Simulation summary

When AlP1−xSbx (x = 0.125)/Cd0.125Mg0.875S0.875Te0.125, (110) orientation, at the in-plane lattice constant of Ge is calculated with HSE06 with spin–orbit coupling, the hole barrier from the first layer into the second is 1.274 eV, the calculated first layer's gap is 1.684 eV and the calculated second layer's gap is 3.190 eV.

When BaxCa1−xTiO3 (x = 0.5)/CaHfO3, (001) orientation, at the in-plane lattice constant of SrTiO3 is calculated with a dielectric-dependent hybrid with spin–orbit coupling, the hole barrier from the first layer into the second is 0.658 eV, the calculated first layer's gap is 3.390 eV and the calculated second layer's gap is 6.712 eV.

We ran HSE06 with spin–orbit coupling on AlxGa1−xN (x = 0.1875)/In0.1875Al0.6875Ga0.125N, (0001) orientation, at the in-plane lattice constant of GaN (remark: this method failed a lab check: barrier for holes) and found that its hole barrier from the first layer into the second is 0.187 eV.

We ran HSE06 with spin–orbit coupling on In0.375Al0.625P/Cd0.5625Mg0.4375S on Al0.9375Ga0.0625As(110) and found that its hole barrier from the first layer into the second is 1.147 eV, its calculated first layer's gap is 2.181 eV and its calculated second layer's gap is 2.969 eV.

When CaxPb1−xTiO3 (x = 0.5)/La0.5Y0.5Sc0.5In0.5O3, (001) orientation, at the in-plane lattice constant of KTaO3 is calculated with a dielectric-dependent hybrid with spin–orbit coupling, the hole barrier from the first layer into the second is 1.322 eV, the calculated first layer's gap is 2.352 eV and the calculated second layer's gap is 6.422 eV.

When In0.25Al0.3125Ga0.4375N/In0.0625Al0.625Ga0.3125N, (0001) orientation, at the in-plane lattice constant of ZnO is calculated with HSE06 with spin–orbit coupling (remark: this method failed a lab check: barrier for holes), the hole barrier from the first layer into the second is 0.273 eV.

When Ba0.5Pb0.5HfO3/Sr0.5Pb0.5Hf0.75Sn0.25O3 on Sr0.5Pb0.5Hf0.75Sn0.25O3(001) is calculated with a dielectric-dependent hybrid with spin–orbit coupling, the hole barrier from the first layer into the second is -0.163 eV, the calculated first layer's gap is 4.350 eV and the calculated second layer's gap is 4.365 eV.

When β-(AlxGa1−x)2O3 (x = 0.375)/β-Al1.25In0.5Ga0.25O3, (001) orientation, at the in-plane lattice constant of β-Ga2O3 is calculated with a dielectric-dependent hybrid with spin–orbit coupling (remark: this method failed a lab check: barrier for holes), the hole barrier from the first layer into the second is 0.034 eV.